When ordered Cd0.75Zn0.25Te [I-42m] is calculated with r²SCAN+rVV10, the bulk modulus is 45 GPa.

When cubic spinel cobalt ferrite is calculated with r²SCAN+U, the bulk modulus is 183 GPa. As measured, CoFe2O4 (Fd-3m) has a bulk modulus of 185.7 GPa.